Calculated properties

Si6O (P-31c) by PBEsol -> E$_{form}$ 0.09 eV per atom
trigonal TiNb$_3$Al$_2$C$_2$ (P$\bar{3}$m1, no. 164), -2% equibiaxial strain in (0001) by PBE -> out-of-plane strain ε$_⊥$ for the (0001) orientation 1.404 %
monoclinic La$_2$GeSiO$_7$ (Cm, no. 8) by PBE -> unit-cell edge length a 7.381 Å, b-axis lattice constant 9.642 Å, lattice constant c 4.928 Å, theoretical density 4.739 g/cm3, avg. NN distance r$_{NN}$ 1.826 Å, β angle of the conventional unit cell 101.4 degrees
tetragonal ordered Sn$_{0.5}$Ge$_{0.25}$Si$_{0.25}$ (P$\bar{4}$m2, no. 115) by PBEsol -> mean atomic volume 27.7 Å³/atom